Computed values

am-HfO₂ with a surface OH concentration of 6.7 per nm², O atom (in ClMoO2; bonded to Mo) of the adsorbed product of the step O-H* + MoO2Cl2 → O-MoO2Cl* + HCl, coverage 0.84 × 10¹⁴ cm⁻² | r²SCAN ΔSCF on r²SCAN+rVV10 geometries (remark: its lab check passed, but had no case like this; one small patch, and a learned potential made the glass; the product may have lower forms) | O 1s binding energy (referenced to the vacuum level of the adsorbate-free surface, calibrated to one measured line): 535.34 eV | oxygen 1s core-electron binding energy shift (ΔCEBE) from the same level in the substrate: 0.99 eV | O 1s BE shift from the substrate line (initial-state part only): 1.13 eV | final-state contribution to the O 1s core-level shift relative to the substrate peak: -0.14 eV
α-cristobalite SiO₂(101) with 4.9 Q³ silanols/nm², surface O atom (bonded to Si; accepting an H bond from N, accepting 2 H bonds from O; 0.1 Å below the adsorbate-free surface's top heavy atom) beside reacted Ta(NtBu)(NMe2)3 (turned into C10H29N4Ta (with H2 from the slab, on O)), coverage 0.61 × 10¹⁴ cm⁻² | PBEsol ΔSCF on r²SCAN+rVV10 geometries (remark: its lab check passed, but had no case like this; other products may be lower) | O 1s binding energy (referenced to the vacuum level of the adsorbate-free surface, calibrated to one measured line): 535.44 eV | oxygen 1s core-electron binding energy shift (ΔCEBE) from the same level in the substrate: -2.50 eV